Calculated properties

HSE06 hybrid DFT predicts that Cs2CuAmBr6 (Fm-3m) has a theoretical bandgap energy of 1.10 eV.
r2SCAN meta-GGA predicts that Cu5S4 (I-42m) has a Bader partial charge averaged over Cu sites of 0.60 e and a Bader partial charge averaged over S sites of -0.75 e.